Computed values

With RPBE//r2SCAN+rVV10, we obtain for the reaction acetone → C3H5O* + H* (by C-H scission) on bare Mo(110) (1.12 nm² cell) (remark: not checked against measurements) a reaction energy before product desorption, relative to the separated reactants, with the surface annealed of -1.11 eV.
With rev-vdW-DF2, we obtain for the elementary step Ru(CH2CHCH2)2* + * → Ru(CH2CHCH2)(CH2CHCH)* + H* on Ru(0001) (remark: this method puts whole depositions too far uphill) a reaction energy with each species adsorbed separately of -0.57 eV.